the Boltzmann equation for a metal (r2SCAN, scaled by Ziman's formula, with PBEsol's spin-orbit correction) run on niobium tungsten boride (NbW2B4) in Immm finished: r2SCAN Ziman electron-phonon resistivity at 77 K, SOC-corrected where applicable = 2.02 μΩ·cm